formula, symmetry, system, method, result, experiment
Mn4NiC2As, P-6m2, -, DFT (r2SCAN), transverse speed of sound in a polycrystal 3.151 km/s; elastic Debye temperature 469.3 K, -
cubic ZnSe, -, -, DFT (LDA), computed band gap 1.21 eV, band gap 2.6 eV (300 K)
Ni₂AuAgIn₂, Amm2, -, DFT (r2SCAN), formation energy -0.10 eV per atom, -
Tl₂MnSnTe₄, I-42m, -2% biaxial strain in the (001) plane, BLYP, computed band gap 0.38 eV, -
BaSrTiRuO₆, F-43m, +4.5% uniaxial strain along [111], hybrid DFT (HSE06), magnetic moment 0.20 μB per atom, -
CsGeSbBr₆, P312, -, DFT (r2SCAN), lattice constant a 7.220 Å; lattice constant c 8.258 Å; density 3.594 g/cm³; mean distance to the nearest neighbour 2.909 Å, -
Ge2TeSe, P4/mmm, -0.5% uniaxial strain along [110], SCAN+rVV10, volume 23.8 Å³ per atom, -
W₂MoCo₂Ni₇, C2/m, -4.5% biaxial strain in the (010) plane, HSE12s, density of states within about 0.4 eV of the Fermi level 0.582 states/eV per atom, -
LiH₃N₃C₃Se₃Cl, R3m, -, HSE06+D3, lattice constant a 8.979 Å; lattice constant c 10.89 Å; density 2.361 g/cm³; mean distance to the nearest neighbour 1.417 Å; shortest distance from H to its first shell of neighbours 1.018 Å; longest distance from H to its first shell of neighbours 1.018 Å, -
UCoGa5, P4/mmm, -, r²SCAN+rVV10+SOC, density of states within about 0.2 eV of the Fermi level 0.635 states/eV per atom, -
ordered Ge₆.₅Si₀.₅C, Cm, "-3% uniaxial strain along [001], other dimensions held", DFT-PBEsol, "energy relative to the unstrained cell 8.927 meV/atom; uniaxial stress, positive in tension -5.048 GPa", -
wurtz-stannite AgCd₂GaS₄, -, "-3.6% uniaxial strain along [001], other dimensions held", DFT (r2SCAN), mean distance to the nearest neighbour 2.356 Å; shortest distance from Ag to its first shell of neighbours 2.530 Å; longest distance from Ag to its first shell of neighbours 2.539 Å, -